First-principles data

At the PBEsol on HSE06 geometries level, a Be atom occupying a B lattice site adjacent to a Be atom occupying a B lattice site in cubic BN (charge -1, spin 1/2, about C2v symmetry, nucleus: B with 4 N at 1.53 to 1.57 Å, 2.95 Å from the atom with the most spin, mean of 4 alike) shows an isotropic hyperfine parameter a for ¹¹B of -3.73 MHz, a dipolar hyperfine coupling T of ¹¹B (A∥ = a_iso + 2T) of 0.46 MHz, a ¹¹B quadrupolar coupling constant C_Q of -0.45 MHz and an atomic spin population (Voronoi partitioning) of -0.001 electrons.